Simulation summary

r2SCAN predicts that Ca$_{4}$PtAg$_{3}$ (No. 6) has a V$_{zz}$ at the Pt nucleus of 10.4 ×10²¹ V/m² and a quadrupole asymmetry parameter for platinum of 0.49.
r2SCAN predicts that the 197Au Mössbauer spectrum of Mg4AuZn3 (R-3m) has a quadrupole splitting ΔE$_{Q}$ of Au of 0.15 mm/s, a V$_{zz}$ at the Au nucleus of 1.43 ×10²¹ V/m² and a quadrupole asymmetry parameter for gold of 0.00.
r²SCAN + spin-orbit coupling gives Li$_{2}$CrO$_{2}$ (No. 71) an orbital moment of Cr for c-axis magnetisation of -0.012 μ_B.
r²SCAN + spin-orbit coupling predicts that Sc$_{2}$HfFe (No. 63) has an anisotropy constant K of 0.79 MJ/m³ and an anisotropy energy E$_{ani}$ of 0.40 meV per magnetic atom.
r²SCAN+rVV10 with HSE06 band edges gives Ta on Hf's site in 1T-HfS2 (P-3m1) an unpaired electron count at charge -1 of 2.
r2SCAN gives Mg14FeVO16 (Pmmm) a lowest magnon propagation speed of 0.65 km s⁻¹.
r2SCAN predicts that Ta$_{6}$SnSb (No. 200) has a lowest plasmon energy of 18.83 eV.
DD-RSH-CAM predicts that a substitutional Ti impurity at the Ta site (TiTa) in B-Ta$_{2}$O$_{5}$ (No. 15) has a (1-/2-) double acceptor level below the conduction band of 1.09 eV.